First-principles data

MACE-MPA-0 (machine-learned potential) predicts that CsNaOsO4 [I-4] has a formation energy per atom of -1.50 eV per atom.
DFT-HSE06 gives LuAl$_2$Si$_2$ [#164] ((0001) biaxial strain, ε = -1.6%) a density of states within about 0.2 eV of the Fermi energy of 0.278 states/eV per atom, an elastic strain energy of 4.819 meV/atom and a mean in-plane normal stress in the tension-positive convention of -2.488 GPa.
MGGAC predicts that Pt2Si [I4/mmm] (+3.6% shear strain between [110] and [001]) has a density of states within about 0.2 eV of the Fermi energy of 0.238 states/eV per atom and an average electron speed at the Fermi level of 10.99 10⁵ m/s.
PET-OMAD-S (machine-learned potential) gives TlCuHfSe$_3$ [#63] (remark: without LO-TO splitting) a highest-frequency Γ mode without LO–TO splitting of 212 1/cm.
DFT-HSE06 gives BaGa$_2$Te$_4$ [#66] a theoretical density of 5.191 g/cc, a nearest-neighbor distance averaged over all atoms of 2.770 Å, a cell length a of 6.786 Å, a lattice constant b of 12.15 Å, a c-axis lattice parameter of 12.22 Å and a Ba-site bond length averaged over the 8 nearest neighbours of 3.615 Å.
N12 predicts that TiSiC2 [P3m1] (at 12 GPa) has a theoretical minimum direct band gap of 1.014 eV.
DFT-r2SCAN gives CsAg$_2$RhF$_6$ [#148] a low-frequency dielectric constant of 6.4.
PET-OMat-S+D3(BJ) (machine-learned potential) gives SrMg5As4 [P-3m1] a second-order elastic constant C$_{44}$ of 36.50 GPa, a polycrystalline Poisson's ratio ν (Hill average) of 0.255, a longitudinal acoustic velocity (polycrystalline average) of 5.091 km s⁻¹, a transverse acoustic velocity v$_T$ in polycrystalline form of 2.918 km s⁻¹ and a Θ$_D$ (elastic) of 342.4 K.
DFT-HSE06 predicts that EuSnSeTe [#166] has a largest atomic spin magnetic moment of 6.938 Bohr magnetons.
r2SCAN+rVV10 predicts that beta-HfMo$_2$O$_8$ ((001) biaxial strain, ε = +2%) has a theoretical band gap E$_g$ of 3.30 eV.
DFT-r2SCAN gives α-CdSO4 [Pmn21] (at 2 GPa) a Θ$_D$ (elastic) of 378.2 K.
PET-OMAD-S (machine-learned potential) gives Sr$_2$Ge [#225] a longitudinal acoustic velocity (polycrystalline average) of 3.251 km s⁻¹, a transverse acoustic velocity v$_T$ in polycrystalline form of 1.794 km s⁻¹ and a Θ$_D$ (elastic) of 180.2 K.
optB86b-vdW gives RbMg4Sb3 [P4/mmm] a volume per atom of 30.7 Å³/atom.
DFT-HSE06 gives BaSrCa$_2$Sb$_2$O [#107] ((001) biaxial strain, ε = -3.6%) an ε$_{zz}$ (z normal to the (001) plane) of 3.129 %.
DFT-r2SCAN predicts that V$_2$GaC [#194] has an intrinsic resistivity at 300 K of 22.0 uOhm cm.
DFT (LDA) predicts that PdAg$_7$ [#225] has a formation energy per atom of -0.03 eV per atom.